| Formula | Symmetry | Method | Energy of formation [eV/atom] |
|---|---|---|---|
| orthorhombic V₄Pd | Fmmm, #69 | DFT-r2SCAN | -0.09 |
| tetragonal Cs₂SeBr₄Cl₂ | I4/mmm, #139 | r2SCAN+rVV10 | -1.22 |
| tetragonal Pd₉Cu₂Au | P4/mmm, #123 | DFT-r2SCAN | -0.06 |
| BaNb(BO3)2 | R-3 | DFT-r2SCAN | -2.84 |